First-principles data

## gaseous MgCl(NHtBu), name: (tert-butylamido)chloromagnesium
G0W0@ωB97X-D3(BJ)//ωB97X-D3(BJ) results
remark: not checked against measurements
negative of the energy of occupied level 2 relative to vacuum, counted from the highest, degenerate levels grouped: 11.1 eV
negative of the energy of occupied level 3 relative to vacuum, counted from the highest, degenerate levels grouped: 11.2 eV
negative of the energy of occupied level 4 relative to vacuum, counted from the highest, degenerate levels grouped: 12.3 eV
negative of the energy of occupied level 5 relative to vacuum, counted from the highest, degenerate levels grouped: 12.3 eV
negative of the energy of occupied level 6 relative to vacuum, counted from the highest, degenerate levels grouped: 13.4 eV
negative of the energy of occupied level 7 relative to vacuum, counted from the highest, degenerate levels grouped: 13.5 eV